{"formula": "Mo thermal ALD on Mo(111) with MoO₂I₂ as the precursor and Al(CH₃)₃ as the co-reactant", "case": "doses: 10 Pa for 2 s then 100 Pa for 10 s, with 5 s purges", "xc": "a mean-field microkinetic model on rev-vdW-DF2 (worse than guessing on published processes)", "remark": "this model missed its lab check; a real surface may go on oxidising; saturation is unsure, as dense layers rebuild the surface; no growth of Mo, with solid Al2O3 favoured; that may be false, as this functional puts deposition too far uphill; the precursor alone deposits more if its residues can form a compound", "net growth per cycle of molybdenum at a deposition temperature of 400 °C [atoms/nm²]": 0.00}
{"formula": "thermal ALD of MoSi2 on Si-terminated hexagonal MoSi2(10-11) from Mo(N(CH3)2)4, then Si2H6", "case": "doses: 10 Pa for 2 s then 100 Pa for 10 s, with 5 s purges", "xc": "a mean-field microkinetic model on rev-vdW-DF2 (worse than guessing on published processes)", "remark": "this model missed its lab check; growth from the precursor alone may be false; the model has no sink for the precursor's carbon, so any that stays limits growth; saturation is unsure, as dense layers rebuild the surface; unlimited, CVD-like growth from an endless supply of gas, with solid C favoured; the precursor alone deposits more if its residues can form a compound", "net growth per cycle of molybdenum at a deposition temperature of 400 °C [atoms/nm²]": 4500, "net growth per cycle of silicon at a deposition temperature of 400 °C [atoms/nm²]": 9000}